When Al substituting for Ge (site 5 of 5) in Ge13Si in R3 (1 in 52) is calculated with r2SCAN meta-GGA (remark: doubtful), the substitutional energy is 0.28 eV.

When substitutional Sb on the Bi site in BiCu<sub>2</sub>LaO<sub>2</sub>Se<sub>2</sub> in P4mm (1 in 4) is calculated with DFT-LDA (remark: doubtful: it includes the strain energy of another functional's geometry), the substitutional energy is 0.03 eV.